Calculated properties

Within r2SCAN+rVV10, Y2NdRb3S6 [C2/m, #12] is found to have an electron effective mass of 0.56 mₑ.

TaTiLaO6 [Pna21, #33] was studied in r2SCAN meta-GGA, where its electron effective mass equals 2.20 mₑ.

Within r2SCAN meta-GGA, Ag2BaSiSeS3 [P1, #1] is found to have an electron effective mass of 0.28 mₑ.

Within r2SCAN+rVV10, Ag2SrGeS4 [Pmn21, #31] is found to have an electron effective mass of 0.24 mₑ.